Formula	Symmetry	Case	Theory	Remark	Result
ZrTiSi	I4/mmm	-	HSE12s	-	computed energy gap 0.0 eV
D019 Mn3Ga	P63/mmc	W substituting for Ga, 1 in 6	hybrid DFT (HSE06)	not the ground state; doubtful: it includes the strain energy of another functional's geometry	energy of substitution 1.4 eV